With r2SCANh, we obtain for Zn2SiO4 in R-3 a calculated E_g^dir of 4.48 eV and a theoretical density of 4.28 g/cm^3. When it is measured, the band gap is 5.4 eV (willemite) and the density is 4 g/cm³ (willemite, specific gravity of mineral).
Calculations on MnP-type PtGe with DFT (r2SCAN) yield a total magnetic moment per atom of 0.00 μ_B/atom.
Calculations on Li5Cu2Ni3O10(100) in P-1 with DFT (r2SCAN) yield a surface energy per unit area of 1.10 J/m².
With DFT (r2SCAN), we obtain for La32AsN31 in Pm-3m a formation energy per atom of -1.51 eV atom⁻¹.
Calculations on In31SbO48 in R3 with r2SCANh yield a volume per atom of 12.7 Å³/atom.
With DFT (r2SCAN), we obtain for Lu2Be2GeO7 in P-421m an elongation of the crystal's equilibrium form of 1.23, a Wulff shape flatness of 1, a largest {hkl} Wulff area fraction of 57 %, an average surface energy of the equilibrium crystal shape of 1.333 J/m², a nanoparticle formation energy (size 5 nm) of -2.966 eV atom⁻¹ and a sphericity Ψ of the equilibrium particle shape of 0.89.
Calculations on K2PdF4 in C2/m with r2SCAN+rVV10 yield a compression modulus of 35 GPa.
Calculations on InTe2 in C2/m with r2SCAN+rVV10 yield a calculated band-gap energy of 0.00 eV.
With DFT (r2SCAN), we obtain for Fe5B2 in Cmmm a largest site-resolved magnetic moment of 2.84 μ_B, a μ_0M of 2.09 T, a magnitude of the spin polarisation P at the Fermi energy of 9 % and an energetic preference for ferromagnetism over the lowest-lying alternative ordering of 32 meV per magnetic atom.
With DFT (r2SCAN), we obtain for Mg3BiSb in P3m1 an ε_∞ (r2SCAN) of 12.81.
With DFT (r2SCAN), we obtain for ScHf4N6 in C2/m a theoretical density of 10.27 g/cm^3, an energy above the lowest-energy combination of other phases of 25 meV atom⁻¹, a cohesive energy E_c of 7.23 eV atom⁻¹ and an electronic DOS g(E_F) of 0.15 per eV per atom.
Calculations on HfZrO(0001) in P3m1 with DFT (r2SCAN) (remark: on the first side of (0001), next to Zr) yield an energy barrier for NH3 dissociation from the molecularly adsorbed state (r²SCAN) of 0.50 eV, a r2SCAN saddle-point energy for NH3 dissociation of -0.205 eV and a dissociative chemisorption energy of NH3 with fragments on neighbouring sites at the r²SCAN level of -2.58 eV.